| Crystal | System | Functional | Result |
|---|---|---|---|
| aqueous W–O cleavage intermediate of WO2(OH)-OWO2OH (cluster model for WO3) with HCl as the attacking reagent | 3 further explicit waters, etchant at 1 mol/L, its parts already together, a path on which the metal first binds the new group; at this point: with the bond whole and a new group other than water on the metal | ωB97M-V/SMD//B3LYP-D4 | W(central)–O(leaving) Wiberg index 0.82; charge of the central W in Knizia's intrinsic atomic orbital scheme 1.94 e; IAO partial charge of the leaving oxygen atom -0.81 e; new-bond W–Cl Wiberg index 0.61 |
| transition state 1 of the WO2(OH)-OWO2OH + H2PO4⁻ reaction in water (W–O scission, cluster model of WO3) | 3 further explicit waters, etchant at 1 mol/L, a path on which the metal first binds the new group; at this point: W-O forms | ωB97M-V/SMD//B3LYP-D4 | W(central)–O(leaving) Wiberg index 0.97; charge of the central W in Knizia's intrinsic atomic orbital scheme 2.11 e; IAO partial charge of the leaving oxygen atom -0.81 e; Wiberg index of the developing W···O bond 0.04 |
| transition state 2 for aqueous-phase rupture of the W–O bond by F⁻ in a WO2(OH)-OWO2OH cluster representing WO3 | 1 further explicit water, etchant at 1 mol/L, a path on which the metal first binds the new group; at this point: W-O forms, W-O breaks and H transfer | ωB97M-V/SMD//B3LYP-D4 | W(central)–O(leaving) Wiberg index 0.11; charge of the central W in Knizia's intrinsic atomic orbital scheme 2.09 e; IAO partial charge of the leaving oxygen atom -0.77 e |